DFT results

* Ba2CaCdTi2Se8 (Pm): r2SCAN meta-GGA (remark: doubtful: the cell and its end members may not have kept one structure) mixing energy relative to BaCdTiSe4 and BaCaTiSe4 in the P21/m structure 18.78 meV/atom